Computed values

r²SCAN predicts that the (0001) face of ScMnGe (space group P$\bar{6}$2m, No. 189) has a surface energy γ of 1.69 J m-2.
r²SCAN predicts that the (102) face of Ga$_4$Sb$_3$As (space group I$\bar{4}$2m, No. 121) has a surface energy γ of 0.58 J m-2.